{"compound": "magnesium manganese oxide (Mg3MnO4)", "space_group": "I4/mmm, #139", "method": "GW (G0W0@r2SCAN)", "computed minimum direct band gap [eV]": 4.18, "computed E_g^SOC [eV]": 4.05, "Z(VBM)": 0.74, "quasi-particle pole strength at the conduction band bottom": 0.84}